We ran r²SCAN on TiCu2 (Cmcm) and found that its volume per atom is 13.1 Å^3/atom.
We ran HSE on InAl3P3Bi (P3m1) (3 GPa) and found that its volume per atom is 23.4 Å^3/atom.
When Pd3Zn (I4/mmm) is calculated with PET-OMat-S (machine-learned potential) (remark: without LO-TO splitting), the top zone-centre optical mode is 210 cm^-1.
We ran GGA-PBEsol on ordered Mg0.5Hg0.5Se (I-42d) and found that its formation energy per atom is -0.70 eV atom⁻¹.